{"formula": "SrBi2O4", "sg": "C2/m", "case": "Pd substituting for Bi (site 2 of 2), 1 in 8", "xc": "rVV10", "ΔE_sub [eV]": 2.60}
{"formula": "Al7 Au2 Sr3", "sg": "C2/m", "case": "mercury replacing aluminum (7-fold site), 1-in-21 replacement", "xc": "PBEsol", "ΔE_sub [eV]": 0.00}
{"formula": "Cu2 Fe1 S4 Si1", "sg": "Pmn21", "case": "gallium replacing silicon, 1-in-4 replacement", "xc": "SOGGA11", "remark": "doubtful: it includes the strain energy of another functional's geometry", "ΔE_sub [eV]": 0.03}
{"formula": "Mo1 N1 Ta1", "sg": "P4/nmm", "case": "platinum replacing molybdenum, 1-in-8 replacement", "xc": "r2SCAN+SOC", "ΔE_sub [eV]": 0.96}
{"formula": "Cd2 Hg2 Se1 Te3", "sg": "Pmm2", "case": "copper replacing mercury, 1-in-8 replacement", "xc": "r2SCAN+D4", "ΔE_sub [eV]": 0.51}
{"formula": "Ir2ZnAl", "sg": "P4/mmm", "case": "Cu substituting for Ir, 1 in 16", "xc": "r²SCAN", "remark": "doubtful: it includes the strain energy of another functional's geometry", "ΔE_sub [eV]": 0.84}
{"formula": "Sc2 Se2 Te1", "sg": "Immm", "case": "antimony replacing tellurium, 1-in-9 replacement", "xc": "HSE06", "ΔE_sub [eV]": 1.81}
{"formula": "SnGeSe4", "sg": "P1", "case": "Te substituting for Se (site 3 of 4), 1 in 24", "xc": "LDA", "ΔE_sub [eV]": 0.42}
{"formula": "Nb5 Ta2 Ti1", "sg": "I4/mmm", "case": "vanadium replacing titanium, 1-in-4 replacement", "xc": "HSE06", "ΔE_sub [eV]": -0.06}
{"formula": "Pt5SnP", "sg": "P4/mmm", "case": "Pd substituting for Pt (11-fold site), 1 in 20", "xc": "PBEsol", "ΔE_sub [eV]": -0.29}
{"formula": "As1 S2 Sb2", "sg": "C2/m", "case": "tungsten replacing arsenic, 1-in-6 replacement", "xc": "r2SCAN+D3(BJ)", "ΔE_sub [eV]": 3.59}
{"formula": "Fe1 Na1 O8 S2", "sg": "C2/m", "case": "ruthenium replacing iron, 1-in-4 replacement", "xc": "r2SCAN+rVV10", "remark": "not the ground state; doubtful: it includes the strain energy of another functional's geometry", "ΔE_sub [eV]": 2.45}
{"formula": "Mg1 O4 Si1 Zn1", "sg": "Pmc21", "case": "lithium replacing magnesium, 1-in-4 replacement", "xc": "PET-OMat-S (machine-learned potential)", "ΔE_sub [eV]": 2.32}
{"formula": "F8 La1 Pd2", "sg": "C2/m", "case": "nickel replacing palladium, 1-in-6 replacement", "xc": "r²SCAN", "remark": "doubtful: the cells may be in different spin or electronic states, so their differences needn't come from the stated change", "ΔE_sub [eV]": -1.86}
{"formula": "Cl1 I2 Zr1", "sg": "Ama2", "case": "hafnium replacing zirconium, 1-in-8 replacement", "xc": "PET-MAD-S 1.6 (machine-learned potential)", "remark": "doubtful: it includes the strain energy of another functional's geometry", "ΔE_sub [eV]": 0.36}
{"formula": "Ni2Al9", "sg": "P21/c", "case": "Zn substituting for Al (site 5 of 5), 1 in 36", "xc": "MS1", "remark": "doubtful: it includes the strain energy of another functional's geometry", "ΔE_sub [eV]": 0.25}
{"formula": "Cu2 Hg1 Sn1 Te4", "sg": "I-42m", "case": "chromium replacing mercury, 1-in-4 replacement", "xc": "PBEsol", "remark": "doubtful: it includes the strain energy of another functional's geometry", "ΔE_sub [eV]": 1.06}
{"formula": "C6 Ge2 Si5 Sn3", "sg": "P1", "case": "lead replacing silicon (site 5 of 5), 1-in-10 replacement", "xc": "LDA", "remark": "doubtful: it includes the strain energy of another functional's geometry", "ΔE_sub [eV]": 1.50}
{"formula": "Ge1 P4 Si1 Zn2", "sg": "I-4", "case": "tin replacing silicon, 1-in-4 replacement", "xc": "MACE-MPA-0 (machine-learned potential)", "ΔE_sub [eV]": 0.83}
{"formula": "Nb1 Ru6 Ta2 Ti3", "sg": "P-3m1", "case": "tungsten replacing tantalum, 1-in-8 replacement", "xc": "PET-OMAD-S (machine-learned potential)", "ΔE_sub [eV]": 1.45}
{"formula": "Ca2RhNiGe2", "sg": "P-4m2", "case": "Pt substituting for Rh, 1 in 4", "xc": "r2SCAN+rVV10", "remark": "doubtful: it includes the strain energy of another functional's geometry", "ΔE_sub [eV]": -0.12}
{"formula": "Al1 Mg1 Rh1 Zr1", "sg": "F-43m", "case": "cadmium replacing aluminum, 1-in-8 replacement", "xc": "HSE06", "remark": "doubtful: it includes the strain energy of another functional's geometry", "ΔE_sub [eV]": 1.58}
{"formula": "Ca2 Ga4 In1 Pt3", "sg": "C222", "case": "zinc replacing gallium (site 1 of 3), 1-in-12 replacement", "xc": "optB88-vdW", "remark": "doubtful: it includes the strain energy of another functional's geometry", "ΔE_sub [eV]": 0.27}
{"formula": "P3 Ti4", "sg": "I-43d", "case": "sulfur replacing phosphorus, 1-in-12 replacement", "xc": "r²SCAN", "ΔE_sub [eV]": -0.03}
{"formula": "Cu3 Ge4 La2 Mn1", "sg": "C222", "case": "silicon replacing germanium (site 1 of 3), 1-in-12 replacement", "xc": "MACE-MPA-0 (machine-learned potential)", "ΔE_sub [eV]": -0.01}
{"formula": "Rh3AuZn4", "sg": "Pmmm", "case": "Ni substituting for Au, 1 in 4", "xc": "r²SCAN", "ΔE_sub [eV]": 0.23}
{"formula": "Ru3Sn7", "sg": "Im-3m", "case": "Cd substituting for Ru, 1 in 12", "xc": "r2SCAN+rVV10", "remark": "doubtful", "ΔE_sub [eV]": 1.06}
{"formula": "Ga1 In1 S3", "sg": "P61", "case": "hafnium replacing indium, 1-in-6 replacement", "xc": "MACE-MPA-0 (machine-learned potential)", "ΔE_sub [eV]": -2.28}
{"formula": "Ca1 Ir1 O3", "sg": "P6322", "case": "gallium replacing iridium, 1-in-6 replacement", "xc": "LDA", "remark": "doubtful: it includes the strain energy of another functional's geometry", "ΔE_sub [eV]": -2.21}
{"formula": "Sr2TlSbO6", "sg": "R-3", "case": "Al substituting for Tl, 1 in 4", "xc": "r²SCAN", "ΔE_sub [eV]": -5.97}
{"formula": "Ga1 Mn1", "sg": "R-3m", "case": "lead replacing gallium (site 2 of 3), 1-in-13 replacement", "xc": "PBEsol", "ΔE_sub [eV]": 1.70}
{"formula": "Cd1 Hg1 Te2", "sg": "P3m1", "case": "aluminum replacing cadmium (site 3 of 3), 1-in-9 replacement", "xc": "PET-OMAD-S+D3(BJ) (machine-learned potential)", "ΔE_sub [eV]": 0.04}